DFT results

Crystal  Symmetry  System  Theory  Remark  Result
Ni3Si  Pm-3m  manganese diffusing by the vacancy mechanism, substituting for Ni, as a complex with a vacant Ni site  PBEsol on r2SCAN geometries  not checked against measurements; an upper bound; activation energies built on it missed their lab check  migration energy for three-dimensional diffusion 1.13 eV; E_saddle,max (solute hops) − E_min (solute–vacancy pair) 0.80 eV
AlOs  Pm-3m  silver diffusing by the vacancy mechanism, substituting for Os, as a complex with a vacant Os site  DFT (r2SCAN)  not checked against measurements; an upper bound; activation energies built on it missed their lab check  migration energy for three-dimensional diffusion 3.10 eV; E_saddle,max (solute hops) − E_min (solute–vacancy pair) 1.84 eV
α-CaF2  -  migration of the lanthanum interstitial, path: the lowest for long-range travel, charge +3  DFT (r2SCAN)  not checked against measurements  diffusion energy barrier 3.21 eV; volume of migration, defined as +∂E_m/∂p 15.9 Å^3; lowest slope of migration energy vs. tensile biaxial strain in the (001) plane among hop orientations -181 meV/%; strain derivative of the migration barrier for biaxial strain in the (001) plane (tensile positive), maximum over orientations -99 meV/%; min. dE_m/dε over orientations (uniaxial stress ∥ [110], tensile ε > 0) -55 meV/%; maximum strain derivative of the migration barrier over orientations, uniaxial stress along [110] (tensile strain positive) -14 meV/%
Mo2C  Pbcn  migration of the titanium interstitial, cell edges ordered a < c < b  DFT (r2SCAN)  not checked against measurements  activation energy for migration in the [001] direction 1.02 eV; migration energy for three-dimensional diffusion 1.16 eV; transition-state solution energy of Ti, highest saddle, vs. elemental bulk Ti 5.14 eV
Ta2C  P-3m1  migration of the beryllium interstitial  RPBE on r2SCAN geometries  not checked against measurements  E_m in the (001) plane 3.22 eV; upper bound on the 3D migration barrier 4.31 eV; transition-state solution energy of Be, highest saddle, vs. elemental bulk Be 4.92 eV
CoSi2  Fm-3m  migration of the cadmium interstitial  DFT (r2SCAN)  not checked against measurements  migration energy for three-dimensional diffusion 2.82 eV; transition-state solution energy of Cd, highest saddle, vs. elemental bulk Cd 6.16 eV
Nb  Im-3m  migration of the beryllium interstitial  optB86b-vdW on r2SCAN geometries  not checked against measurements; activation energies built on it missed their lab check  migration energy for three-dimensional diffusion 0.25 eV